formula & system & method & remark & result \\
\hline
3-layer WSe$_{2}$ slab with the stacking sequence AbA-CaC-AbA & sites lettered from the bottom, anions in capitals & r2SCAN+rVV10 & not checked against measurements & mean electrostatic potential at layer 2's atoms minus layer 1's (from the bottom) 53.2 mV; electron transfer upward from layer 1 to layer 2 -1.50 ×10¹² cm⁻²; mean electrostatic potential at layer 3's atoms minus layer 2's (from the bottom) -53.2 mV; electron transfer upward from layer 2 to layer 3 1.50 ×10¹² cm⁻² \\
a 4-layer stack of WS2 in AbA BcB CaC BcB stacking & sites lettered from the bottom, anions in capitals & optB86b-vdW & not checked against measurements & mean electrostatic potential at layer 2's atoms minus layer 1's (from the bottom) -49.7 mV; mean electrostatic potential at layer 3's atoms minus layer 2's (from the bottom) -57.0 mV; mean electrostatic potential at layer 4's atoms minus layer 3's (from the bottom) 48.8 mV \\
5-layer stack of MoS2 in AbA CaC BcB CbC BaB stacking & sites lettered from the bottom, anions in capitals & rev-vdW-DF2 & not checked against measurements & mean electrostatic potential at layer 2's atoms minus layer 1's (from the bottom) 71.3 mV; mean electrostatic potential at layer 3's atoms minus layer 2's (from the bottom) 61.7 mV; mean electrostatic potential at layer 4's atoms minus layer 3's (from the bottom) -0.1 mV; mean electrostatic potential at layer 5's atoms minus layer 4's (from the bottom) -69.8 mV \\
3-layer stack of BN in Ab Bc Ca stacking & sites lettered from the bottom, anions in capitals & HSE06 on r2SCAN+rVV10 geometries & not checked against measurements & mean electrostatic potential at layer 2's atoms minus layer 1's (from the bottom) 131.5 mV; mean electrostatic potential at layer 3's atoms minus layer 2's (from the bottom) 91.9 mV \\